Calculated properties

Q: What does HSE06 give for a N interstitial (N_i) in sapphire (aluminium oxide) (overall spin moment 1 μB when the defect charge is +2, 2 μB when it is +1) (remark: the same atoms are lower as another defect)?
A: The mass-weighted displacement ΔQ between the charge states (+2/+1) is 3.73 amu^½ Å and the largest displacement of an atom between the charge states (+2/+1) is 0.61 Å.

Task: estimate the r2SCAN result for a missing C atom (VC) in zinc-blende carborundum (overall spin moment 1 μB when the defect charge is +1, 0 μB when it is 0).
Answer: mass-weighted displacement ΔQ between the charge states (+1/0) 1.87 amu^½ Å and largest displacement of an atom between the charge states (+1/0) 0.15 Å